Computed values

amorphous Ta2O5 with OH (rearranged, 6.3 HF adsorbed per nm²), 1.27 nm² cell by r²SCAN+rVV10 (remark: a rebuilt layer, which a real surface needn't reach; one patch of a glass that a learned potential made) => q_O from Bader analysis before modification, averaged over surface O that will bond to 1 added H -1.20 e, post-modification mean Bader charge of surface O bound to 1 added H -1.24 e, initial mean bond distance to back-bonded Ta neighbors, intact bonds, for surface O that takes up 1 added H 1.937 Å, mean bond distance from surface O carrying 1 added H to its back-bonded Ta neighbors, intact bonds, after modification 2.114 Å
Cu (111), bare, reaction HfCl4 → HfCl3* + Cl* at a full inhibitor layer of benzotriazole (bound by benzotriazole → C6H4N3* + ½ H2; 4.7 per nm²), less one molecule per cell,, 1.48 nm² cell, gas at 10 Pa by transition-state theory on r²SCAN+rVV10 (remark: not checked against measurements; the inhibitors move aside, over an unknown barrier; the product can fall back, so it assumes a further step that takes 1 s; with estimated vibrations) => lg(r_net / s⁻¹) per site, competing pathways excluded, T = 150 °C -13.8, lg(r_net / s⁻¹) per site, competing pathways excluded, T = 250 °C -11.0, lg(r_net / s⁻¹) per site, competing pathways excluded, T = 350 °C -9.6
bare TiN(100), bis(ethylcyclopentadienyl)ruthenium adsorbed on a full inhibitor layer of isopropanol (bound by iPrOH → C3H7O* + ½ H2; 5.0 per nm²), less one molecule per cell,, 1.78 nm² cell by optB88-vdW//r²SCAN+rVV10 (remark: not checked against measurements) => molecular adsorption energy (negative if bound) -0.98 eV
SiGe:Bi (F-43m, N_Bi = 8.7×10²⁰ cm⁻³, 3.7% of Ge sites), ordered alloy, periodic array of neutral dopants, at the undoped r2SCAN lattice, no spin-orbit coupling by TASK on r²SCAN geometries (remark: the same calculation in HSE06 missed its lab check) => EF − EV 1.272 eV, optical effective mass of electrons m*_opt 0.365 m0, Drude plasma frequency 1.81 eV
β-Si3N4(0001) with 6.0 NH2 and 6.0 NH per nm², F atom (in C2F3O2, which has no bond to the surface; bonded to C; one of 3 alike) of reacted CF3COOH (split into C2F3O2 (with no bond to the surface) and H (on N)), coverage 0.67 per nm² by PBEsol ΔSCF on r²SCAN+rVV10 geometries (remark: not checked against measurements; other products may be lower) => F 1s XPS chemical shift referenced to the F atom bonded to C in the free CF3COOH molecule -2.52 eV
CsCl-type MgRh (Pm-3m), r2SCAN structure by r²SCAN + Boltzmann transport with a constant mean free path (remark: this method missed its lab check) => weak-field ordinary Hall coefficient at 295 K 0.940 ×10⁻¹⁰ m³/C
CHNH* dissociation to HCN* + H* on the CoAl(110) surface exposing both Al and Co by harmonic transition-state theory on r²SCAN+rVV10//rev-vdW-DF2 (remark: the same calculation in rev-vdW-DF2 missed its lab check on barriers; the energy of spin polarization is rev-vdW-DF2's; the slab's lower magnetic state isn't used) => log10 kf(200 °C) in s⁻¹ 0.9, log10 kf(300 °C) in s⁻¹ 3.1, log10 kf(400 °C) in s⁻¹ 4.7, log10 kb (s⁻¹ per site, unit coverages) at 300 °C -3.7
atomic F adsorbed on aminated monoclinic HfO2(001), with 3.8 bridging NH2 and 3.8 bridging OH per nm², coverage 0.95 per nm² by r²SCAN+rVV10 (remark: the surface is metastable, as it has a lower form; a bond of the surface opens) => net charge of the adsorbed species by Bader partitioning -0.78 e, vacuum-level change caused by the adsorbate -0.26 eV, absolute value of the Hirshfeld magnetic moment on the adsorbate 0.00 μB
cubic carbon (C) (Fd-3m), O_C–As_C complex, in its lowest form at each charge by HSE06 => relaxation volume in charge state +1 with the Fermi level at the valence band maximum 12.2 Å^3, ΔV_rel (q = +1, EF = EC) 13.1 Å^3, lower bound over defect orientations of the formation energy change per unit tensile biaxial strain in the (001) plane, charge +1, Fermi level at VBM -794 meV/%, biaxial strain coefficient of the defect formation energy ((001) plane, tensile positive), highest value over all orientations, charge state +1, Fermi energy at the valence-band edge -303 meV/%, dE_f/dε for uniaxial stress ∥ [110] (ε > 0 in tension, q = +1, EF = E_VBM, min. over orientations) -486 meV/%, upper limit over orientations of the formation energy vs. tensile strain slope, uniaxial stress along [110], charge +1, Fermi energy at the valence band edge -37 meV/%
the 180° domain wall on (11-20) in wurtzite AlN, the armchair inversion boundary, at +1% biaxial strain across the polar axis by r²SCAN+rVV10 (remark: not checked against measurements; small changes of the gap are unreliable) => calculated E_gap (of a single domain, on the supercell's k-mesh) 4.68 eV, calculated E_gap (with the walls, on the supercell's k-mesh) 4.55 eV, VBM energy measured from the VBM of a single domain 0.10 eV, CBM relative to the single-domain CBM -0.03 eV
In2O3 in the amorphous phase, O atom (neighbours In at 2.13 Å (which has 5 O), In at 2.15 Å (6 O), In at 2.51 Å (6 O), In at 2.54 Å (6 O); 1.97 Å from the defect) at an O vacancy (charge +2; the missing O was bonded to 4 In; nearest metals In at 2.0 Å, In at 2.4 Å, In at 2.5 Å, In at 2.7 Å and In at 3.2 Å) by HSE06 ΔSCF on r²SCAN geometries (remark: not checked against measurements; a learned potential made the glass; includes a lasting rearrangement of the glass; without the cell's charged background, about 0.2 eV higher per unit of positive charge) => EB(O 1s) − ⟨EB(O 1s, defect-free film)⟩ 0.43 eV
amorphous phase of In-Ga-Zn-O with 5:1:3 cation stoichiometry, O atom (bonded to 3 In; to 4 In without the defect; 2.39 Å from the defect) at an O vacancy holding one H (charge +1; as H on metal; the missing O was bonded to 3 In and 1 Zn; nearest metals In at 1.9 Å, In at 2.5 Å, In at 2.5 Å, Zn at 2.6 Å and In at 3.3 Å) by HSE06 on r²SCAN geometries (remark: such values missed their lab check; a learned potential made the glass; includes a lasting rearrangement of the glass) => C_Q (e²qQ/h) of ¹⁷O 4.60 MHz